Calculated properties

crystal; symmetry; system; functional; vacuum work function [eV]
MgYTl; -; (10-10) film, about 13 Å thick, with In for the outermost Tl; DFT (PBEsol); 3.45
MgIr8; I4/mmm; (100) surface, 8.2 Å film; hybrid DFT (HSE06); 4.61